Calculated properties

Sr2InO3H (I4mm)
functional: TASK
electron band mass: 0.55 m₀

monoclinic ordered Ba1.5Sr0.5MgAs2 (Cm)
functional: r²SCAN
electron band mass: 0.39 m₀

monoclinic Mg4ZnCdS6 (C2/m)
functional: PBEsol
remark: doubtful
electron band mass: 0.32 m₀

RbNaZnO2 (C2/m)
functional: PBEsol
electron band mass: 0.28 m₀

Mg5S2SeTe2 (Cm)
functional: r²SCAN
electron band mass: 0.23 m₀

triclinic Rb3Cr3Se2S4 (P1)
functional: PBEsol
remark: doubtful
electron band mass: 0.47 m₀

SrSbNO2 (Ima2)
functional: r²SCAN
electron band mass: 0.86 m₀

Ca3ZnO4 (I4/mmm)
functional: r²SCAN
electron band mass: 0.39 m₀

orthorhombic Ba2SrS3 (Immm)
functional: v2-sregTM
remark: doubtful
electron band mass: 0.44 m₀

In2Ga2S5Se (C2)
functional: MVS
electron band mass: 0.13 m₀

rhombohedral Al7N2P5 (R3m)
functional: OFR2
electron band mass: 0.23 m₀

rhombohedral KLi2P (R-3m)
functional: PBEsol
electron band mass: 0.23 m₀

monoclinic ordered In0.2Ga0.8As0.8Sb0.2 (Cm)
functional: HSE12
electron band mass: 0.05 m₀

tetragonal ordered NaAl0.5Ga0.5Te2 (I-42m)
functional: PBEsol
electron band mass: 0.24 m₀

rhombohedral LiThNS (R-3m)
functional: optB88-vdW
electron band mass: 0.69 m₀

trigonal GaAlWO6 (P-31c)
functional: BEEF-vdW
electron band mass: 1.01 m₀

SrRuZnH6 (R3m)
functional: WC
electron band mass: 0.81 m₀

Cd5SSe4 (R3m)
functional: mBJ
electron band mass: 0.18 m₀

trigonal YAgSe2 (P-3m1)
functional: r²SCAN
electron band mass: 0.63 m₀

tetragonal Ba3Lu2Se6 (I4/mmm)
functional: HSE06
electron band mass: 0.83 m₀

triclinic Sc2AsPS8 (P1)
functional: r2SCAN+D3(BJ)-ATM
electron band mass: 0.91 m₀

AlVO4 (Cmcm)
functional: PBEsol+U
electron band mass: 2.20 m₀

hexagonal RbLaO2 (P6_3/mmc)
functional: PBEsol
remark: doubtful
electron band mass: 0.78 m₀

triclinic Cs3RbTlBr5 (P1)
functional: HSE12s
remark: doubtful
electron band mass: 0.73 m₀